Simulation summary

formula	system	functional	remark	result
In₂O₃ with an amorphous structure	In atom (bonded to 6 O; 3.12 Å from the defect) at an O vacancy holding one H (charge +1; as H on metal; the missing O was bonded to 3 In; nearest metals In at 2.1 Å, In at 2.2 Å, In at 2.3 Å, In at 3.1 Å and In at 3.2 Å)	DFT-r2SCAN	not checked against measurements; a learned potential made the glass; without the cell's charged background, about 0.2 eV higher per unit of positive charge; with the core hole its sign may differ	initial-state ΔBE(In 1s) vs. the In mean in the defect-free film -0.12 eV; initial-state In 1s core-level binding energy shift relative to the same atom in the defect-free structure -0.20 eV
amorphous In-Ga-Zn-O (In:Ga:Zn = 2:3:1)	In atom (bonded to 5 O; 2.28 Å from the defect) at an O vacancy (charge 0; the missing O was bonded to 2 In, 1 Ga and 1 Zn; nearest metals Zn at 1.4 Å, In at 1.8 Å, In at 2.3 Å, Ga at 2.7 Å and Ga at 3.8 Å)	DFT-r2SCAN	not checked against measurements; a learned potential made the glass; with the core hole its sign may differ	initial-state ΔBE(In 1s) vs. the In mean in the defect-free film 0.26 eV; initial-state In 1s core-level binding energy shift relative to the same atom in the defect-free structure 0.20 eV
amorphous In-Ga-Zn-O (In:Ga:Zn = 3:2:1)	In atom (bonded to 6 O; 3.95 Å from the defect) at an O vacancy holding one H (charge -1; as H on metal; the missing O was bonded to 2 In, 1 Ga and 1 Zn; nearest metals Zn at 1.8 Å, Ga at 2.0 Å, In at 2.2 Å, In at 2.6 Å and In at 3.3 Å)	DFT-r2SCAN	not checked against measurements; a learned potential made the glass; it may ionize in a larger cell; metals trap two of the electrons, and in HSE06 such forms are almost never as stable as charge +1; includes a lasting rearrangement of the glass; without the cell's charged background, about 0.2 eV higher per unit of positive charge; with the core hole its sign may differ	initial-state ΔBE(In 1s) vs. the In mean in the defect-free film 0.05 eV; initial-state In 1s core-level binding energy shift relative to the same atom in the defect-free structure 0.03 eV
indium zinc oxide (amorphous, 5 In per 1 Zn)	In atom (with a share of the trapped electrons; neighbours O at 2.06, 2.06, 2.15 and 2.41 Å; nearest metal In at 2.83 Å; 4.22 Å from the defect) at interstitial H (charge -1; as a hydroxyl; nearest metals In at 2.6 Å, In at 3.0 Å, In at 3.0 Å, In at 3.3 Å and In at 3.3 Å)	DFT-r2SCAN	not checked against measurements; a learned potential made the glass; the structure isn't a minimum in HSE06; it may ionize in a larger cell; metals trap two of the electrons, and in HSE06 such forms are almost never as stable as charge +1; includes a lasting rearrangement of the glass; without the cell's charged background, about 0.2 eV higher per unit of positive charge; with the core hole its sign may differ	initial-state ΔBE(In 1s) vs. the In mean in the defect-free film 0.18 eV; initial-state In 1s core-level binding energy shift relative to the same atom in the defect-free structure 0.16 eV
amorphous In-Ga-Zn-O (In:Ga:Zn = 1:3:6)	In atom (bonded to 6 O; 3.46 Å from the defect) at interstitial H (charge +1; as a hydroxyl; nearest metals Ga at 2.4 Å, Ga at 2.5 Å, Zn at 2.6 Å, Zn at 2.7 Å and Ga at 2.9 Å)	DFT-r2SCAN	not checked against measurements; a learned potential made the glass; without the cell's charged background, about 0.2 eV higher per unit of positive charge; with the core hole its sign may differ	initial-state ΔBE(In 1s) vs. the In mean in the defect-free film 0.43 eV; initial-state In 1s core-level binding energy shift relative to the same atom in the defect-free structure 0.26 eV
amorphous In-Ga-Zn-O (In:Ga:Zn = 2:1:3)	In atom (with a share of the trapped electrons; neighbours O at 2.09, 2.22, 2.26, 2.45 and 2.47 Å; nearest metal Zn at 2.65 Å; 5.4 Å from the defect) at an O vacancy holding one H (charge -1; as H on metal; the missing O was bonded to 1 Ga and 3 Zn; nearest metals Ga at 1.8 Å, Zn at 1.9 Å, Zn at 2.5 Å, Zn at 2.9 Å and Zn at 3.3 Å)	DFT-r2SCAN	not checked against measurements; a learned potential made the glass; it may ionize in a larger cell; metals trap two of the electrons, and in HSE06 such forms are almost never as stable as charge +1; without the cell's charged background, about 0.2 eV higher per unit of positive charge; with the core hole its sign may differ	initial-state ΔBE(In 1s) vs. the In mean in the defect-free film -0.23 eV; initial-state In 1s core-level binding energy shift relative to the same atom in the defect-free structure -0.34 eV
indium zinc oxide (amorphous, 2 In per 1 Zn)	In atom (neighbours O at 2.04, 2.14, 2.16, 2.16 and 2.17 Å; nearest metal Zn at 3.18 Å), defect-free quenched configuration #6	DFT-r2SCAN	not checked against measurements; a learned potential made the glass	initial-state ΔBE(In 1s) vs. the In mean in the defect-free film 0.09 eV
amorphous In-Ga-Zn oxide (In:Ga:Zn = 10:1:1)	In atom (bonded to 6 O; 3.85 Å from the defect) (the lower in shift of 2 such) at an O vacancy (charge +2; the missing O was bonded to 2 In and 1 Zn; nearest metals Zn at 1.7 Å, In at 2.5 Å, In at 2.6 Å, In at 3.4 Å and In at 3.5 Å)	DFT-r2SCAN	not checked against measurements; a learned potential made the glass; without the cell's charged background, about 0.2 eV higher per unit of positive charge; with the core hole its sign may differ	initial-state ΔBE(In 1s) vs. the In mean in the defect-free film -0.18 eV; initial-state In 1s core-level binding energy shift relative to the same atom in the defect-free structure 0.26 eV
amorphous In-Ga-Zn-O (In:Ga:Zn = 5:1:3)	In atom (neighbours O at 2.06, 2.11, 2.24, 2.26 and 2.44 Å; H at 1.86 Å; nearest metal Zn at 3.13 Å; 1.86 Å from the defect) at an O vacancy holding two H (charge +2; as one H on metal and a hydroxyl; the missing O was bonded to 2 In and 2 Zn; nearest metals In at 1.9 Å, Zn at 2.1 Å, Zn at 2.2 Å, In at 2.6 Å and Zn at 3.7 Å)	DFT-r2SCAN	not checked against measurements; a learned potential made the glass; without the cell's charged background, about 0.2 eV higher per unit of positive charge; with the core hole its sign may differ	initial-state ΔBE(In 1s) vs. the In mean in the defect-free film 0.34 eV; initial-state In 1s core-level binding energy shift relative to the same atom in the defect-free structure 0.67 eV
indium gallium oxide (amorphous, 1 In per 2 Ga)	In atom (bonded to 5 O; to 6 O without the defect; 2.72 Å from the defect) at interstitial H (charge -1; as H on metal; nearest metals In at 1.8 Å, Ga at 1.9 Å, Ga at 2.6 Å, In at 2.7 Å and Ga at 3.2 Å)	DFT-r2SCAN	not checked against measurements; a learned potential made the glass; usually not the lowest form at this charge; without the cell's charged background, about 0.2 eV higher per unit of positive charge; with the core hole its sign may differ	initial-state ΔBE(In 1s) vs. the In mean in the defect-free film 0.07 eV; initial-state In 1s core-level binding energy shift relative to the same atom in the defect-free structure 0.14 eV
amorphous In-Ga oxide (In:Ga = 3:1)	In atom (bonded to 5 O; 3.38 Å from the defect) at an O vacancy holding one H (charge +1; as H on metal; the missing O was bonded to 3 In and 1 Ga; nearest metals In at 2.1 Å, Ga at 2.2 Å, In at 2.2 Å, In at 2.5 Å and In at 3.4 Å)	DFT-r2SCAN	not checked against measurements; a learned potential made the glass; without the cell's charged background, about 0.2 eV higher per unit of positive charge; with the core hole its sign may differ	initial-state ΔBE(In 1s) vs. the In mean in the defect-free film 0.04 eV; initial-state In 1s core-level binding energy shift relative to the same atom in the defect-free structure 0.06 eV
amorphous In-Ga oxide (In:Ga = 1:1)	In atom (neighbours O at 2.11, 2.15, 2.17, 2.28 and 2.31 Å; H at 1.77 Å; nearest metal Ga at 3.04 Å; 1.77 Å from the defect) at interstitial H (charge -1; as H on metal; nearest metals In at 1.8 Å, In at 2.1 Å, Ga at 2.7 Å, In at 3.2 Å and Ga at 3.4 Å)	DFT-r2SCAN	not checked against measurements; a learned potential made the glass; usually not the lowest form at this charge; includes a lasting rearrangement of the glass; without the cell's charged background, about 0.2 eV higher per unit of positive charge; with the core hole its sign may differ	initial-state ΔBE(In 1s) vs. the In mean in the defect-free film -0.28 eV; initial-state In 1s core-level binding energy shift relative to the same atom in the defect-free structure -0.20 eV
indium gallium oxide (amorphous, 2 In per 1 Ga)	In atom (bonded to 6 O; 3.03 Å from the defect) at interstitial H (charge -1; as a hydroxyl; nearest metals In at 2.6 Å, In at 2.6 Å, Ga at 2.8 Å, Ga at 2.9 Å and In at 2.9 Å)	DFT-r2SCAN	not checked against measurements; a learned potential made the glass; it may ionize in a larger cell; metals trap two of the electrons, and in HSE06 such forms are almost never as stable as charge +1; includes a lasting rearrangement of the glass; without the cell's charged background, about 0.2 eV higher per unit of positive charge; with the core hole its sign may differ	initial-state ΔBE(In 1s) vs. the In mean in the defect-free film -0.41 eV; initial-state In 1s core-level binding energy shift relative to the same atom in the defect-free structure -0.26 eV
amorphous In-Ga-Zn oxide (In:Ga:Zn = 5:1:6)	In atom (with a share of the trapped electrons; neighbours O at 2.08, 2.11 and 2.18 Å; nearest metal In at 2.96 Å; 1.5 Å from the defect) at an O vacancy (charge 0; the missing O was bonded to 3 In; nearest metals In at 1.5 Å, In at 2.2 Å, In at 2.6 Å, In at 3.5 Å and Zn at 3.5 Å)	DFT-r2SCAN	not checked against measurements; a learned potential made the glass; includes a lasting rearrangement of the glass; with the core hole its sign may differ	initial-state ΔBE(In 1s) vs. the In mean in the defect-free film 0.42 eV; initial-state In 1s core-level binding energy shift relative to the same atom in the defect-free structure 0.98 eV
amorphous In-Ga-Zn-O (In:Ga:Zn = 3:1:1)	In atom (bonded to 5 O and 1 H; to 5 O without the defect; 2.40 Å from the defect) at an O vacancy holding one H (charge -1; as H on metal; the missing O was bonded to 4 In; nearest metals In at 2.1 Å, In at 2.1 Å, In at 2.5 Å, In at 2.6 Å and In at 2.8 Å)	DFT-r2SCAN	not checked against measurements; a learned potential made the glass; it may ionize in a larger cell; metals trap two of the electrons, and in HSE06 such forms are almost never as stable as charge +1; without the cell's charged background, about 0.2 eV higher per unit of positive charge; with the core hole its sign may differ	initial-state ΔBE(In 1s) vs. the In mean in the defect-free film -0.41 eV; initial-state In 1s core-level binding energy shift relative to the same atom in the defect-free structure 0.03 eV
amorphous In-Ga-Zn oxide (In:Ga:Zn = 1:2:1)	In atom (neighbours O at 2.07, 2.08, 2.08, 2.10 and 2.63 Å; nearest metal Ga at 2.97 Å; 2.81 Å from the defect) at interstitial H (charge +1; as a hydroxyl; nearest metals Ga at 2.3 Å, Ga at 2.4 Å, In at 2.8 Å, Ga at 2.9 Å and In at 3.0 Å)	DFT-r2SCAN	not checked against measurements; a learned potential made the glass; includes a lasting rearrangement of the glass; without the cell's charged background, about 0.2 eV higher per unit of positive charge; with the core hole its sign may differ	initial-state ΔBE(In 1s) vs. the In mean in the defect-free film 0.56 eV; initial-state In 1s core-level binding energy shift relative to the same atom in the defect-free structure 0.54 eV
amorphous In-Zn oxide (In:Zn = 1:5)	In atom (bonded to 6 O; 3.31 Å from the defect) at an O vacancy holding two H (charge +2; as one H on metal and a hydroxyl; the missing O was bonded to 2 In and 2 Zn; nearest metals Zn at 1.9 Å, Zn at 1.9 Å, In at 2.6 Å, In at 2.9 Å and Zn at 3.3 Å)	DFT-r2SCAN	not checked against measurements; a learned potential made the glass; without the cell's charged background, about 0.2 eV higher per unit of positive charge; with the core hole its sign may differ	initial-state ΔBE(In 1s) vs. the In mean in the defect-free film -0.15 eV; initial-state In 1s core-level binding energy shift relative to the same atom in the defect-free structure 0.20 eV
amorphous In-Zn oxide (In:Zn = 1:1)	In atom (bonded to 5 O; to 6 O without the defect; 2.79 Å from the defect) at an O vacancy holding one H (charge +1; as H on metal; the missing O was bonded to 3 In and 1 Zn; nearest metals Zn at 1.8 Å, In at 2.2 Å, In at 2.3 Å, In at 2.8 Å and In at 2.9 Å)	DFT-r2SCAN	not checked against measurements; a learned potential made the glass; without the cell's charged background, about 0.2 eV higher per unit of positive charge; with the core hole its sign may differ	initial-state ΔBE(In 1s) vs. the In mean in the defect-free film 0.24 eV; initial-state In 1s core-level binding energy shift relative to the same atom in the defect-free structure 0.11 eV
amorphous In-Ga-Zn oxide (In:Ga:Zn = 4:1:1)	In atom (bonded to 6 O; 2.75 Å from the defect) at an O vacancy (charge +2; the missing O was bonded to 3 In; nearest metals In at 2.3 Å, In at 2.5 Å, In at 2.8 Å, In at 3.0 Å and In at 3.1 Å)	DFT-r2SCAN	not checked against measurements; a learned potential made the glass; without the cell's charged background, about 0.2 eV higher per unit of positive charge; with the core hole its sign may differ	initial-state ΔBE(In 1s) vs. the In mean in the defect-free film 0.49 eV; initial-state In 1s core-level binding energy shift relative to the same atom in the defect-free structure 0.47 eV
amorphous InGaZnO4 (cooled at 270 K/ps)	In atom (bonded to 5 O; 3.75 Å from the defect) at an O vacancy with one H 4.6 Å away (charge +1; as H on metal; the missing O was bonded to 1 In and 3 Zn; the metals nearest to the vacant site are Zn at 1.9 Å, Zn at 2.3 Å, In at 2.6 Å, Zn at 2.9 Å and Ga at 3.2 Å)	DFT-r2SCAN	not checked against measurements; a learned potential made the glass; includes a lasting rearrangement of the glass; without the cell's charged background, about 0.2 eV higher per unit of positive charge; with the core hole its sign may differ	initial-state ΔBE(In 1s) vs. the In mean in the defect-free film 0.15 eV; initial-state In 1s core-level binding energy shift relative to the same atom in the defect-free structure -0.42 eV
amorphous In-Ga-Zn oxide (In:Ga:Zn = 1:4:1)	In atom (bonded to 5 O; to 4 O without the defect; 2.05 Å from the defect) at an O vacancy holding one H (charge +1; as H on metal; the missing O was bonded to 1 In and 2 Ga; nearest metals Ga at 2.0 Å, In at 2.1 Å, Ga at 2.2 Å, Ga at 3.1 Å and In at 3.6 Å)	DFT-r2SCAN	not checked against measurements; a learned potential made the glass; without the cell's charged background, about 0.2 eV higher per unit of positive charge; with the core hole its sign may differ	initial-state ΔBE(In 1s) vs. the In mean in the defect-free film -0.05 eV; initial-state In 1s core-level binding energy shift relative to the same atom in the defect-free structure -0.20 eV